V_O near the a-Al2O3/bixbyite-In2O3(001) interface, 1.9 Å into the amorphous Al2O3 from interface 2, at a site bonded to 3 Al / HSE (remark: one site in one model; one charge is only metastable; this method missed its lab check; includes rebonding) / vertical level above valence band of bixbyite In2O3 (charge 0 to +1): 2.19 eV / structural relaxation energy after vertical charging, q = 0 to q = +1: 1.64 eV / mass-weighted atomic displacement on charge capture or emission, ΔQ (+1/0): 6.9 amu^½ Å